DFT results

According to r2SCAN+rVV10, the reaction [O]* + MoO2Cl2 → Cl* + [O]MoO2Cl* at a full inhibitor layer of butanoic acid (bound by nPrCOOH → C4H7O* + O* + ½ H2; 3.9 per nm²) on clean molybdenum (110) surface (1.54 nm² cell) (remark: not checked against measurements; what leaves is a radical) has a reaction energy (from the separated reactants to the separated products) of 3.26 eV.
At the transition-state theory on r2SCAN+rVV10 level, bis(ethylbenzene)molybdenum adsorbed on bare amorphous Al2O3 surface (1.11 nm² cell) (remark: crowded by its periodic images; includes a rearrangement of the surface; one patch of a glass that a learned potential made) shows a Arrhenius activation energy of molecular desorption (250 °C) of 1.58 eV, a log10 of the prefactor of molecular desorption in s⁻¹ (250 °C) of 19.1, a log10 of the rate constant of molecular desorption in s⁻¹ (150 °C) of 0.3, a log10 of the rate constant of molecular desorption in s⁻¹ (250 °C) of 3.9, a log10 of the rate constant of molecular desorption in s⁻¹ (350 °C) of 6.3 and a log10 of the rate constant of molecular desorption in s⁻¹ (450 °C) of 8.1.
At the transition-state theory on r2SCAN+rVV10 level, bis(ethylcyclopentadienyl)ruthenium adsorbed on clean iridium (111) surface (1.02 nm² cell) (remark: crowded by its periodic images; the adsorbed molecule has a nearly broken bond) shows a Arrhenius activation energy of molecular desorption (250 °C) of 2.99 eV, a log10 of the prefactor of molecular desorption in s⁻¹ (250 °C) of 19.4, a log10 of the rate constant of molecular desorption in s⁻¹ (150 °C) of -16.2, a log10 of the rate constant of molecular desorption in s⁻¹ (250 °C) of -9.4, a log10 of the rate constant of molecular desorption in s⁻¹ (350 °C) of -4.8 and a log10 of the rate constant of molecular desorption in s⁻¹ (450 °C) of -1.5.
According to r2SCAN+rVV10, the reaction Ru(PhEt)(Et-chd) → Ru(Et-chd)* + PhEt* (Ru(PhEt)(Et-chd) = (1-ethyl-1,4-cyclohexadiene)(ethylbenzene)ruthenium) on clean cobalt (0001) surface (1.47 nm² cell) (remark: this method missed its lab check on barriers; from a constrained structure, not a true saddle; the adsorbed molecule has a nearly broken bond) has an activation barrier (from the adsorbed state) of 0.14 eV.
At the rev-vdW-DF2//r2SCAN+rVV10 level, the reaction [C6H6N]* + Ru(chd)(CO)3 → [C6H6N]Ru(chd)(CO)2* + CO (Ru(chd)(CO)3 = tricarbonyl(1,3-cyclohexadiene)ruthenium) at a full inhibitor layer of aniline (bound by aniline → C6H6N* + ½ H2; 4.5 per nm²), less one molecule per cell, on bare (100) face of TiN (1.78 nm² cell) (remark: not checked against measurements; a spectator ligand has slipped on or left its metal; an unconfirmed saddle) shows a transition-state energy (relative to the separated reactants) of 2.11 eV and an activation barrier (from the adsorbed state) of 2.61 eV.
According to transition-state theory on r2SCAN+rVV10, bis(cyclopentadienyl)nickel adsorbed on a full inhibitor layer of aniline (bound by aniline → C6H6N* + ½ H2; 5.4 per nm²), less one molecule per cell, on clean copper (111) surface (1.48 nm² cell) (remark: not checked against measurements; with estimated vibrations) has a Arrhenius activation energy of molecular desorption (250 °C) of 0.45 eV, a log10 of the prefactor of molecular desorption in s⁻¹ (250 °C) of 16.7, a log10 of the rate constant of molecular desorption in s⁻¹ (150 °C) of 11.3, a log10 of the rate constant of molecular desorption in s⁻¹ (250 °C) of 12.4 and a log10 of the rate constant of molecular desorption in s⁻¹ (350 °C) of 13.1.
At the r2SCAN+rVV10 level, bis(cyclopentadienyl)cobalt adsorbed on a full inhibitor layer of (dimethylamino)trimethylsilane (bound by SiMe3(NMe2) → SiC5H14N* + ½ H2; 1.9 per nm²) on clean ruthenium (0001) surface (1.57 nm² cell) (remark: not checked against measurements) shows a molecular adsorption energy (negative if bound) of -0.63 eV.
According to transition-state theory on ωB97M-V//r2SCAN+rVV10, the reaction O-H* + Ru(dmbd)(CO)3 → O-Ru(CO)3(dmbd·H)* (Ru(dmbd)(CO)3 = tricarbonyl(2,3-dimethylbutadiene)ruthenium) on 4H-SiC(0001) surface with one OH group bonded to each topmost Si (0.98 nm² cell, gas at 10 Pa) (remark: r2SCAN+rVV10 missed its lab check on sticking probabilities; on the hexagonally stacked one of this polytype's two terraces; the product can fall back, so it assumes a further step that takes 1 s; with estimated vibrations) has a log10 of the net rate per site in s⁻¹, ignoring competing reactions (150 °C) of -25.0, a log10 of the net rate per site in s⁻¹, ignoring competing reactions (250 °C) of -23.3, a log10 of the net rate per site in s⁻¹, ignoring competing reactions (350 °C) of -22.2 and a log10 of the net rate per site in s⁻¹, ignoring competing reactions (450 °C) of -21.3.